Simulation summary

W2MoO9 [P-3m1], +0.75% isotropic strain within the (0001) plane by PET-MAD-S 1.6 (machine-learned potential) => volume per atom 14 Å³ per atom
BaPbFeBiO6 [F-43m], spins ferromagnetic by DFT-LDA => net magnetization 0.3 Bohr magnetons per atom